DFT results

interstitial H near the interface of pseudomorphic Si on Si0.75Ge0.25(001), 4.1 Å into the Si0.75Ge0.25 from interface 1, bonded to 2 Si at charge +1, bonded to 1 Si at charge -1; HSE06 (remark: one site in one model; this method missed its lab check); isotropic HFCC (29Si) of the atom with the largest spin population, charge state 0 -124.2 MHz
O vacancy with added 2 H near the interface of SiO2 on Si(001) (model 2), 0.8 Å into the Si from interface 1; HSE06 (remark: one site in one model; this method missed its lab check); isotropic HFCC (29Si) of the atom with the largest spin population, charge state -1 -107.7 MHz
a Si vacancy near the interface of Si3N4 on Si(001), 9.3 Å into the Si from interface 1, at a site bonded to 4 Si; HSE06 (remark: one site in one model; this method missed its lab check); isotropic HFCC (29Si) of the atom with the largest spin population, charge state +1 -239.5 MHz
Si vacancy near the Si4O5N2/Si(001) interface, 5.1 Å into the Si from interface 1, at a site bonded to 4 Si; HSE06 (remark: one site in one model; this method missed its lab check); isotropic HFCC (29Si) of the atom with the largest spin population, charge state -1 -455.5 MHz
H_i near the SiO2/4H-SiC(11-20) interface, 1.5 Å into the 4H-SiC from interface 1, bonded to 1 C + 1 Si at charge +1, bonded to 2 Si at charge -1; HSE06 (remark: one site in one model; this method missed its lab check); isotropic HFCC (29Si) of the atom with the largest spin population, charge state 0 -977.8 MHz